Calculated properties

Al6Cu (No. 139), Ag incorporated on the Cu sublattice (AgCu), substituted fraction x = 1/5; LAK (remark: doubtful: it includes the strain energy of another functional's geometry); substitutional energy 0.89 eV
(100)-oriented ordered In0.8Ga0.2P surface (No. 119), 6.1 Å thin film; HSEsol (remark: doubtful: it includes the strain energy of another functional's geometry); specific surface energy 0.83 J m-2
CoPt6Sn (No. 123), neutral Sn vacancy defect (VSn), 32-atom supercell, elemental reference states; DFT-r2SCAN; defect formation enthalpy ΔHf 2.36 eV
Ni2Si2Y3 (No. 71); DFT-r2SCAN; D(E) averaged from about 0.2 eV below to about 0.2 eV above EF 0.677 states/eV per atom